Computed values

## Ag2Te2S (space group C2/m)
r2SCAN+rVV10 results
Im ε_inter at ħω = 0.5 eV: 22
Im ε_inter at ħω = 0.75 eV: 8.9
Im ε_inter at ħω = 1 eV: 6.5
Im ε_inter at ħω = 1.25 eV: 7.1
Im ε_inter at ħω = 1.5 eV: 7.9
Im ε_inter at ħω = 2 eV: 7.0